1. Cd2SSe (R-3m), neutral Se vacancy, 28-atom cell, from the pure elements: GGA-PBEsol E_form 1.50 eV
2. SnSiO4 (I-4), (100) surface, 8.0 Å film: HSE calculated lowest direct bandgap 4.793 eV